AlH2(dmap) adsorbed on Al/Cu-terminated θ-CuAl2(101), dmap: 1-dimethylamino-2-propoxide by detailed balance with unit sticking on optB88-vdW//rev-vdW-DF2 (remark: the same calculation in rev-vdW-DF2 missed its lab check on binding energies; a bond is so stretched that an adsorbate may be little more than its pieces) -> log10 of the desorption rate constant in s⁻¹ (200 °C) 0.2, log10 of the desorption rate constant in s⁻¹ (300 °C) 3.3, log10 of the desorption rate constant in s⁻¹ (400 °C) 5.4
SiH₃CH₃ adsorbed on tetragonal MoSi₂(110) with mixed Mo/Si termination by detailed balance with unit sticking on r2SCAN+rVV10//rev-vdW-DF2 (remark: the same calculation in rev-vdW-DF2 missed its lab check on binding energies) -> log10 of the desorption rate constant in s⁻¹ (200 °C) 0.3, log10 of the desorption rate constant in s⁻¹ (300 °C) 3.0, log10 of the desorption rate constant in s⁻¹ (400 °C) 4.9
Ni(CO)₄ on Al-terminated NiAl(100) by detailed balance with unit sticking on r2SCAN+rVV10//rev-vdW-DF2 (remark: the same calculation in rev-vdW-DF2 missed its lab check on binding energies; some starts fell apart, so it may be short-lived) -> log10 of the desorption rate constant in s⁻¹ (200 °C) -7.0, log10 of the desorption rate constant in s⁻¹ (300 °C) -2.5, log10 of the desorption rate constant in s⁻¹ (400 °C) 0.6
C₂H₂ adsorbed on a Si-terminated ZrSi₂(021) slab (axes c < a < b) by detailed balance with unit sticking on r2SCAN+rVV10//rev-vdW-DF2 (remark: the same calculation in rev-vdW-DF2 missed its lab check on binding energies) -> log10 of the desorption rate constant in s⁻¹ (200 °C) -11.5, log10 of the desorption rate constant in s⁻¹ (300 °C) -6.5, log10 of the desorption rate constant in s⁻¹ (400 °C) -3.0
Al(C2H5)F2 adsorbed on Al/Ru-terminated RuAl(110) by detailed balance with unit sticking on r2SCAN+rVV10//rev-vdW-DF2 (remark: the same calculation in rev-vdW-DF2 missed its lab check on binding energies; the slab's lower magnetic state isn't used) -> log10 of the desorption rate constant in s⁻¹ (200 °C) -4.4, log10 of the desorption rate constant in s⁻¹ (300 °C) -0.5, log10 of the desorption rate constant in s⁻¹ (400 °C) 2.3
CH2CNH adsorbed on Al/Cu-terminated η2-CuAl(001) (axes b < c < a) by detailed balance with unit sticking on r2SCAN+rVV10//rev-vdW-DF2 (remark: the same calculation in rev-vdW-DF2 missed its lab check on binding energies) -> log10 of the desorption rate constant in s⁻¹ (200 °C) -11.5, log10 of the desorption rate constant in s⁻¹ (300 °C) -6.3, log10 of the desorption rate constant in s⁻¹ (400 °C) -2.6
AlBr* on Al-terminated D0₂₃ (tI16) ZrAl₃(110) by detailed balance with unit sticking on rev-vdW-DF2 (remark: this method missed its lab check on binding energies; some starts fell apart, so it may be short-lived) -> log10 of the desorption rate constant in s⁻¹ (200 °C) -3.8, log10 of the desorption rate constant in s⁻¹ (300 °C) -0.4, log10 of the desorption rate constant in s⁻¹ (400 °C) 1.9
SiCl₂(ads) on Rh(100) by detailed balance with unit sticking on optB88-vdW//rev-vdW-DF2 (remark: the same calculation in rev-vdW-DF2 missed its lab check on binding energies; some starts fell apart, so it may be short-lived) -> log10 of the desorption rate constant in s⁻¹ (200 °C) -19.6, log10 of the desorption rate constant in s⁻¹ (300 °C) -13.3, log10 of the desorption rate constant in s⁻¹ (400 °C) -8.9
Al(iPr-amd)(CH₃)₂ adsorbed at the Al-terminated Ni₂Al₃(10-11) surface, iPr-amd: N,N'-diisopropylacetamidinate by detailed balance with unit sticking on r2SCAN+rVV10//rev-vdW-DF2 (remark: the same calculation in rev-vdW-DF2 missed its lab check on binding energies; some starts fell apart, so it may be short-lived) -> log10 of the desorption rate constant in s⁻¹ (200 °C) 2.2, log10 of the desorption rate constant in s⁻¹ (300 °C) 5.6, log10 of the desorption rate constant in s⁻¹ (400 °C) 8.0
HBr adsorbed on Si/Ti-terminated C54-TiSi2(131) (axes a < b < c) by detailed balance with unit sticking on r2SCAN+rVV10//rev-vdW-DF2 (remark: the same calculation in rev-vdW-DF2 missed its lab check on binding energies; some starts fell apart, so it may be short-lived) -> log10 of the desorption rate constant in s⁻¹ (200 °C) 7.2, log10 of the desorption rate constant in s⁻¹ (300 °C) 8.4, log10 of the desorption rate constant in s⁻¹ (400 °C) 9.2
HCOOH(ads) on Pt(111) by detailed balance with unit sticking on r2SCAN+rVV10//rev-vdW-DF2 (remark: the same calculation in rev-vdW-DF2 missed its lab check on binding energies) -> log10 of the desorption rate constant in s⁻¹ (200 °C) 8.0, log10 of the desorption rate constant in s⁻¹ (300 °C) 9.4, log10 of the desorption rate constant in s⁻¹ (400 °C) 10.4
HfI₃ adsorbate on the Hf/N-terminated HfN(100) facet by detailed balance with unit sticking on optB88-vdW//rev-vdW-DF2 (remark: the same calculation in rev-vdW-DF2 missed its lab check on binding energies) -> log10 of the desorption rate constant in s⁻¹ (200 °C) -31.1, log10 of the desorption rate constant in s⁻¹ (300 °C) -22.6, log10 of the desorption rate constant in s⁻¹ (400 °C) -16.6